DFT results

Q: What does optB86b-vdW on r2SCAN geometries give for dissolved W in TaC (Fm-3m) (rich limits set by the pure elements or spontaneous vacancies, ignoring other compounds) (remark: not checked against measurements)?
A: The equilibrium activation energy of diffusion as an interstitial, from its most stable site (Ta-rich) is 11.02 eV and the equilibrium activation energy of diffusion as an interstitial, from its most stable site (C-rich) is 11.61 eV.

Q: What does RPBE on r2SCAN geometries give for Al dissolved in cubic cobalt disilicide (CoSi₂) (Fm3̄m) (chemical potentials bounded by the elemental phases or spontaneous vacancy formation, competing compounds not considered) (remark: not checked against measurements)?
A: The equilibrium activation energy of diffusion as an interstitial, from its most stable site (Co-rich) is 4.13 eV and the equilibrium activation energy of diffusion as an interstitial, from its most stable site (Si-rich) is 3.51 eV.

Q: What does optB86b-vdW on r2SCAN geometries give for Co dissolved in hexagonal pentatitanium trisilicide (Ti₅Si₃) (P6₃/mcm) (chemical potentials bounded by the elemental phases or spontaneous vacancy formation, competing compounds not considered) (remark: not checked against measurements)?
A: The equilibrium activation energy of diffusion as an interstitial, from its most stable site (Ti-rich) is 0.95 eV and the equilibrium activation energy of diffusion as an interstitial, from its most stable site (Si-rich) is 1.18 eV.

Q: What does RPBE on r2SCAN geometries give for Co dissolved in orthorhombic dimolybdenum carbide (Mo₂C) (Pbcn) (chemical potentials bounded by the elemental phases or spontaneous vacancy formation, competing compounds not considered) (remark: not checked against measurements; this route is in doubt)?
A: The equilibrium activation energy of diffusion as an interstitial, from its most stable site (Mo-rich) is 3.32 eV and the equilibrium activation energy of diffusion as an interstitial, from its most stable site (C-rich) is 3.59 eV.

Task: estimate the r2SCAN result for Ag dissolved in tetragonal molybdenum disilicide (MoSi₂) (I4/mmm) (chemical potentials bounded by the elemental phases or spontaneous vacancy formation, competing compounds not considered) (remark: not checked against measurements; may not be converged with the cell's size; this route is in doubt).
Answer: equilibrium activation energy of diffusion as an interstitial, from its most stable site (Mo-rich) 6.92 eV and equilibrium activation energy of diffusion as an interstitial, from its most stable site (Si-rich) 6.21 eV

Q: What does PBEsol on r2SCAN geometries give for Ag dissolved in cubic tungsten mononitride (WN) (Pm3̄m) (chemical potentials bounded by the elemental phases or spontaneous vacancy formation, competing compounds not considered) (remark: not checked against measurements)?
A: The equilibrium activation energy of diffusion as an interstitial, from its most stable site (W-rich) is 4.49 eV and the equilibrium activation energy of diffusion as an interstitial, from its most stable site (N-rich) is 5.16 eV.

Q: What does PBEsol on r2SCAN geometries give for Co dissolved in cubic tungsten (W) (Pm3̄n) (remark: the same calculation in r2SCAN missed its lab check)?
A: The equilibrium activation energy of diffusion as an interstitial, from its most stable site is 4.65 eV.

Q: What does RPBE on r2SCAN geometries give for Al dissolved in hexagonal zirconium diboride (ZrB₂) (P6/mmm) (chemical potentials bounded by the elemental phases or spontaneous vacancy formation, competing compounds not considered) (remark: not checked against measurements; may not be converged with the cell's size; this route is in doubt)?
A: The equilibrium activation energy of diffusion as an interstitial, from its most stable site (Zr-rich) is 10.22 eV and the equilibrium activation energy of diffusion as an interstitial, from its most stable site (B-rich) is 11.61 eV.

Q: What does r2SCAN give for Ag dissolved in cubic tantalum (Ta) (Im3̄m) (remark: this method missed its lab check)?
A: The equilibrium activation energy of diffusion as an interstitial, from its most stable site is 4.60 eV.

Q: What does RPBE on r2SCAN geometries give for Cu dissolved in trigonal tantalum hemicarbide (Ta₂C) (P3̄m1) (chemical potentials bounded by the elemental phases or spontaneous vacancy formation, competing compounds not considered) (remark: not checked against measurements)?
A: The equilibrium activation energy of diffusion as an interstitial, from its most stable site (Ta-rich) is 4.04 eV and the equilibrium activation energy of diffusion as an interstitial, from its most stable site (C-rich) is 5.03 eV.

Task: estimate the RPBE on r2SCAN geometries result for Pt dissolved in tetragonal tungsten disilicide (WSi₂) (I4/mmm) (chemical potentials bounded by the elemental phases or spontaneous vacancy formation, competing compounds not considered) (remark: not checked against measurements; may not be converged with the cell's size; this route is in doubt).
Answer: equilibrium activation energy of diffusion as an interstitial, from its most stable site (W-rich) 6.12 eV and equilibrium activation energy of diffusion as an interstitial, from its most stable site (Si-rich) 6.44 eV

Task: estimate the r2SCAN result for Ru dissolved in cubic zirconium carbide (ZrC) (Fm3̄m) (chemical potentials bounded by the elemental phases or spontaneous vacancy formation, competing compounds not considered) (remark: not checked against measurements).
Answer: equilibrium activation energy of diffusion as an interstitial, from its most stable site (Zr-rich) 4.92 eV and equilibrium activation energy of diffusion as an interstitial, from its most stable site (C-rich) 6.06 eV